Compound  System  Theory  Remark  Shortest bond length Ni-Ni [Å]  Longest bond length Ni-Ni [Å]  Bond length Ni-C (to the adsorbate) [Å]
bare Ni(111)  surface Ni atom (bonded to 9 Ni, and to C of the adsorbate; 0.1 Å above the adsorbate-free surface's top heavy atom) beside the adsorbed product of the step ZnEt2 → ZnEt* + Et*, coverage 1.20 per nm²  r²SCAN+rVV10  the product may have lower forms  2.44  2.49  2.06